First-principles data

Rb3NaBr4 in Cmmm was studied in r2SCAN with spin–orbit coupling, where its valence-band spin-splitting energy equals 0.00 meV, its spin-splitting coefficient α_VB equals 0.00 eV Å, its conduction-band spin splitting Δ_c equals 0.00 meV and its coefficient α of the linear-in-k spin splitting in the conduction band equals 0.00 eV Å.

SrCuSbSe3 in P21/m was studied in r2SCAN with spin–orbit coupling, where its valence-band spin-splitting energy equals 0.00 meV, its spin-splitting coefficient α_VB equals 0.00 eV Å, its conduction-band spin splitting Δ_c equals 0.00 meV and its coefficient α of the linear-in-k spin splitting in the conduction band equals 0.00 eV Å.

Within r2SCAN with spin–orbit coupling, C9H4OF4 in P1 is found to have a valence-band spin-splitting energy of 0.00 meV and a conduction-band spin splitting Δ_c of 0.00 meV.

Within r2SCAN with spin–orbit coupling, Cs6Po2O in P-3m1 is found to have a valence-band spin-splitting energy of 0.00 meV, a spin-splitting coefficient α_VB of 0.00 eV Å, a conduction-band spin splitting Δ_c of 0.00 meV and a coefficient α of the linear-in-k spin splitting in the conduction band of 0.00 eV Å.

Rb4Ag2BiAs in Amm2 was studied in r2SCAN with spin–orbit coupling, where its valence-band spin-splitting energy equals 130 meV, its spin-splitting coefficient α_VB equals 0.81 eV Å, its conduction-band spin splitting Δ_c equals 8 meV and its coefficient α of the linear-in-k spin splitting in the conduction band equals 0.35 eV Å.

Within r2SCAN with spin–orbit coupling, Na4Cr2O8·3H2O in Fdd2 is found to have a valence-band spin-splitting energy of 0.00 meV and a conduction-band spin splitting Δ_c of 0.00 meV.

Within r2SCAN with spin–orbit coupling, LiAg2GaF6 in P21/c is found to have a valence-band spin-splitting energy of 0.00 meV, a spin-splitting coefficient α_VB of 0.00 eV Å, a conduction-band spin splitting Δ_c of 0.00 meV and a coefficient α of the linear-in-k spin splitting in the conduction band of 0.00 eV Å.

Within r2SCAN with spin–orbit coupling, glaserite-type K3NaMo2O8 in P-3m1 is found to have a valence-band spin-splitting energy of 0.00 meV, a spin-splitting coefficient α_VB of 0.00 eV Å, a conduction-band spin splitting Δ_c of 0.00 meV and a coefficient α of the linear-in-k spin splitting in the conduction band of 0.00 eV Å.

Within r2SCAN with spin–orbit coupling, C14H12N2O2 in Pc is found to have a valence-band spin-splitting energy of 0.00 meV and a conduction-band spin splitting Δ_c of 0.00 meV.

Within r2SCAN with spin–orbit coupling, Al2CO in Pna21 is found to have a valence-band spin-splitting energy of 0.00 meV and a conduction-band spin splitting Δ_c of 0.00 meV.

BaYCuTeSe2 in Cmcm was studied in r2SCAN with spin–orbit coupling, where its valence-band spin-splitting energy equals 0.00 meV, its spin-splitting coefficient α_VB equals 0.00 eV Å, its conduction-band spin splitting Δ_c equals 0.00 meV and its coefficient α of the linear-in-k spin splitting in the conduction band equals 0.00 eV Å.

Within r2SCAN with spin–orbit coupling, Mg2Zn2As3 in C2/m is found to have a valence-band spin-splitting energy of 0.00 meV, a spin-splitting coefficient α_VB of 0.00 eV Å, a conduction-band spin splitting Δ_c of 0.00 meV and a coefficient α of the linear-in-k spin splitting in the conduction band of 0.00 eV Å.

CaMgRuH6 in F-43m was studied in r2SCAN with spin–orbit coupling, where its valence-band spin-splitting energy equals 0.00 meV and its conduction-band spin splitting Δ_c equals 0.00 meV.

Fr2HgPdCl6 in I4/mmm was studied in r2SCAN with spin–orbit coupling, where its valence-band spin-splitting energy equals 0.00 meV, its spin-splitting coefficient α_VB equals 0.00 eV Å, its conduction-band spin splitting Δ_c equals 0.00 meV and its coefficient α of the linear-in-k spin splitting in the conduction band equals 0.00 eV Å.

ThTi2O6 in C2/c was studied in r2SCAN with spin–orbit coupling, where its valence-band spin-splitting energy equals 0.00 meV, its spin-splitting coefficient α_VB equals 0.00 eV Å, its conduction-band spin splitting Δ_c equals 0.00 meV and its coefficient α of the linear-in-k spin splitting in the conduction band equals 0.00 eV Å.

CsMgAlH6 in Imma was studied in r2SCAN with spin–orbit coupling, where its valence-band spin-splitting energy equals 0.00 meV, its spin-splitting coefficient α_VB equals 0.00 eV Å, its conduction-band spin splitting Δ_c equals 0.00 meV and its coefficient α of the linear-in-k spin splitting in the conduction band equals 0.00 eV Å.

Within r2SCAN with spin–orbit coupling, CaGe3S4 in Cmcm is found to have a valence-band spin-splitting energy of 0.00 meV, a spin-splitting coefficient α_VB of 0.00 eV Å, a conduction-band spin splitting Δ_c of 0.00 meV and a coefficient α of the linear-in-k spin splitting in the conduction band of 0.00 eV Å.

Ag2ScInO4 in P-3m1 was studied in r2SCAN with spin–orbit coupling, where its valence-band spin-splitting energy equals 0.00 meV, its spin-splitting coefficient α_VB equals 0.00 eV Å, its conduction-band spin splitting Δ_c equals 0.00 meV and its coefficient α of the linear-in-k spin splitting in the conduction band equals 0.00 eV Å.

Ba3ThF10 in Cmcm was studied in r2SCAN with spin–orbit coupling, where its valence-band spin-splitting energy equals 0.00 meV, its spin-splitting coefficient α_VB equals 0.00 eV Å, its conduction-band spin splitting Δ_c equals 0.00 meV and its coefficient α of the linear-in-k spin splitting in the conduction band equals 0.00 eV Å.

Within r2SCAN with spin–orbit coupling, C5H7N5O2S in P21/c is found to have a valence-band spin-splitting energy of 0.00 meV, a spin-splitting coefficient α_VB of 0.00 eV Å, a conduction-band spin splitting Δ_c of 0.00 meV and a coefficient α of the linear-in-k spin splitting in the conduction band of 0.00 eV Å.

Within r2SCAN with spin–orbit coupling, Li2PoBr6 in P-31m is found to have a valence-band spin-splitting energy of 0.00 meV, a spin-splitting coefficient α_VB of 0.00 eV Å, a conduction-band spin-orbit splitting Δ_SO of 1.87 eV, a conduction-band spin splitting Δ_c of 0.00 meV and a coefficient α of the linear-in-k spin splitting in the conduction band of 0.00 eV Å.

Within r2SCAN with spin–orbit coupling, Ag2InSbS4 in Pmn21 is found to have a valence-band spin-splitting energy of 0.00 meV, a spin-splitting coefficient α_VB of 0.06 eV Å and a conduction-band spin splitting Δ_c of 0.00 meV.

NaYCdF6 in P3 was studied in r2SCAN with spin–orbit coupling, where its valence-band spin-splitting energy equals 11 meV and its conduction-band spin splitting Δ_c equals 0.00 meV.

Within r2SCAN with spin–orbit coupling, MgHgCd2S4 in I-42m is found to have a valence-band spin-splitting energy of 0.00 meV and a conduction-band spin splitting Δ_c of 0.00 meV.

Within r2SCAN with spin–orbit coupling, Na4InRh3O8 in R-3m is found to have a valence-band spin-splitting energy of 0.00 meV, a spin-splitting coefficient α_VB of 0.00 eV Å, a conduction-band spin splitting Δ_c of 0.00 meV and a coefficient α of the linear-in-k spin splitting in the conduction band of 0.00 eV Å.

NSe2 in P1 was studied in r2SCAN with spin–orbit coupling, where its valence-band spin-splitting energy equals 22 meV, its spin-splitting coefficient α_VB equals 0.44 eV Å, its conduction-band spin splitting Δ_c equals 95 meV and its coefficient α of the linear-in-k spin splitting in the conduction band equals 0.47 eV Å.

rock-salt RbF was studied in r2SCAN with spin–orbit coupling, where its valence-band spin-splitting energy equals 0.00 meV, its spin-splitting coefficient α_VB equals 0.00 eV Å, its conduction-band spin splitting Δ_c equals 0.00 meV and its coefficient α of the linear-in-k spin splitting in the conduction band equals 0.00 eV Å.

Within r2SCAN with spin–orbit coupling, InSbS4 in P2/m is found to have a valence-band spin-splitting energy of 0.00 meV, a spin-splitting coefficient α_VB of 0.00 eV Å, a conduction-band spin splitting Δ_c of 0.00 meV and a coefficient α of the linear-in-k spin splitting in the conduction band of 0.00 eV Å.

Within r2SCAN with spin–orbit coupling, AuIrSe4 in P2/m is found to have a valence-band spin-splitting energy of 0.00 meV, a spin-splitting coefficient α_VB of 0.00 eV Å, a conduction-band spin splitting Δ_c of 0.00 meV and a coefficient α of the linear-in-k spin splitting in the conduction band of 0.00 eV Å.

Within r2SCAN with spin–orbit coupling, C3HClS3 in P21/c is found to have a valence-band spin-splitting energy of 0.00 meV, a spin-splitting coefficient α_VB of 0.00 eV Å, a conduction-band spin splitting Δ_c of 0.00 meV and a coefficient α of the linear-in-k spin splitting in the conduction band of 0.00 eV Å.

Cs2K2PuO6 in C2/m was studied in r2SCAN with spin–orbit coupling, where its valence-band spin-splitting energy equals 0.00 meV, its spin-splitting coefficient α_VB equals 0.00 eV Å, its conduction-band spin splitting Δ_c equals 0.00 meV and its coefficient α of the linear-in-k spin splitting in the conduction band equals 0.00 eV Å.

Within r2SCAN with spin–orbit coupling, BaAgScTe3 in Cmcm is found to have a valence-band spin-splitting energy of 0.00 meV, a spin-splitting coefficient α_VB of 0.00 eV Å, a conduction-band spin splitting Δ_c of 0.00 meV and a coefficient α of the linear-in-k spin splitting in the conduction band of 0.00 eV Å.